Calculated properties

(100) Fe2 S1 Se3 surface [Pm, monoclinic], Se termination above Fe, from the bulk band edges by HSE06 -> CBM depth below vacuum 4.2 eV
Cd1 Hg1 Te2 [P3m1, trigonal] by r²SCAN+rVV10 -> enthalpy of formation -0.3 eV atom⁻¹